Crystal & Space group & Functional & E$_f$ [eV per atom] \\
\hline
LiRu3 & P-3m1 & r2SCAN meta-GGA & 0.08 \\